Computed values

Q: What does r²SCAN give for LaYSb2O8 (I-4)?
A: The mean electron effective mass is 0.47 electron masses.

Q: What does r²SCAN give for CaY2Zn4Si4 (Immm)?
A: The reflectance (450 nm) is 47 %, the reflectance (550 nm) is 49 %, the reflectance (633 nm) is 49 % and the reflectance (650 nm) is 49 %.

Q: What does r²SCAN give for Sr2RhZn5 (I4mm)?
A: The colour CIELAB (L*) is 82, the colour CIELAB (a*) is 1, the colour CIELAB (b*) is 2 and the colour CIELAB (C*) is 3.

Q: What does HSE give for C20H17N3 (P21)?
A: The calculated least direct gap is 2.28 eV and the calculated band gap with spin-orbit coupling is 2.27 eV.

Task: estimate the r2SCAN+rVV10 result for C5H8FNO2 (P212121).
Answer: electrons per atom (filled shells, N 2p) 3.6, band centre from the valence band top (filled shells, N 2p) -6.72 eV, electrons per atom (filled shells, F 2p) 5.4 and band centre from the valence band top (filled shells, F 2p) -4.58 eV

Task: estimate the r²SCAN result for NbRhAuZn (P4mm).
Answer: interband ε2 (0.5 eV) 67, interband ε2 (0.75 eV) 37, interband ε2 (1 eV) 49, interband ε2 (1.25 eV) 47, interband ε2 (1.5 eV) 30 and interband ε2 (2 eV) 23

Q: What does r²SCAN give for NbV4Ni4P4 (I4/m)?
A: The resistivity times mean free path along worst axis is 25.3 ×10⁻¹⁶ Ω m².

Task: estimate the r²SCAN result for D019 Mg0.75Cd0.25.
Answer: states at the Fermi level per eV per atom of its element (Cd 4d) 0.005

Task: estimate the r2SCAN+rVV10 result for Cs3TlCd2Br8 (P-3m1).
Answer: mean Bader charge (Cs) 0.88 e, mean Bader charge (Tl) 0.66 e, mean Bader charge (Cd) 1.01 e and mean Bader charge (Br) -0.66 e

Q: What does r2SCAN+rVV10 give for CsRbSiOSeS (C2/m)?
A: The quadrupole coupling size (S) is 18.2 MHz and the highest NQR line (S) is 9.14 MHz.

Task: estimate the r2SCAN+SOC result for Mg7SBr12 (R-3).
Answer: r2SCAN gap with the coupling 4.64 eV

Task: estimate the r2SCAN+U result for CaNi2Fe(PO4)3 (Imma).
Answer: log moment slope with log volume 0.04 and hydrostatic bulk modulus 122 GPa